Simulation summary

Compound, System, Theory, Si-Si distance at the transition state (a bond that the reaction forms) [Å], Saddle-point distance R(Br···Si) of the bond formed in the reaction [Å], Saddle-point distance R(Si···Br) of the bond broken in the reaction [Å]
Si(110) slab with the remaining surface sites capped by H atoms, "reaction SiH2Br2(g) → SiH2Br* + Br* (dissociative adsorption) at two bonded surface atoms (bare Si and bare Si), calculated in a cell of 1.25 square nanometers", r²SCAN+rVV10, 3.06, 2.55, 2.33